formula, symmetry, method, remark, highest zone-center phonon [cm-1]
ZnGe2SiO5, P3m1, rVV10, without LO-TO splitting, 685
CsK, Pm-3m, DFT-r2SCAN, without LO-TO splitting, 54